First-principles data

Q: What does r²SCAN give for a neutral C interstitial in Y4GeBiSe2 (P2/m) (32-atom cell, from the pure elements)?
A: The ΔE_f is 2.25 eV.